{"formula": "MoSSe bilayer, AbA AbA stacked, layers Se-Mo-S (lower) and S-Mo-Se (upper) counted from the bottom", "case": "under a vertical pressure of 4 GPa, sites lettered from the bottom, anions in capitals", "xc": "r2SCAN+rVV10", "remark": "not checked against measurements", "energy (enthalpy) relative to AbA BcB stacking [meV per unit cell]": 208.15, "interlayer spacing between the facing atomic planes [Å]": 3.308}